- IrAl3 (Cmcm), (001) surface, 4.2 Å film: r2SCAN surface energy 1.90 J/m2
- GaAl4P4As (Cm), (010) face, 5.8 Å film: PBEsol electron affinity 5.20 eV
- WTi2O6 (P-31m): PET-OMat-S (machine-learned potential) lowest optical phonon at the zone centre (negative if imaginary) -54.03 cm⁻¹
- SnGeO4 (Cmmm), B substituting for Ge, 1 in 8: HSE06 calculated widest gap near the Fermi level 1.619 eV, calculated gap between filled and empty levels 1.266 eV, net spin moment of the cell 1 μB, largest spin moment on one atom 0.404 μB
- Mn3Sn2 (R-3m), (10-11) face, 17.8 Å film: PBEsol (remark: not the ground state; doubtful) calculated band gap 0.00 eV
- Y3GeTe2 (Immm), neutral Y vacancy (site 1 of 2), 30-atom cell: HSE06 density of states within about 0.4 eV of the Fermi level 0.183 states/eV per atom
- RhBiSe (P213), (001) face, 12.6 Å film: r2SCAN ionization energy 4.68 eV
- Cu3Al (I4/mmm): HSE06 density of states within about 0.4 eV of the Fermi level 0.245 states/eV per atom